Simulation summary

[r²SCAN+D3(BJ)] B2Al2PAs3 in #8 (remark: without LO-TO splitting): highest-frequency Γ mode without LO–TO splitting = 666 cm-1
[HSE06 hybrid DFT] Gd2Si2O7 in #12, +1.5% biaxial strain in (100), no Poisson relaxation (remark: without LO-TO splitting): highest-frequency Γ mode without LO–TO splitting = 1060 cm-1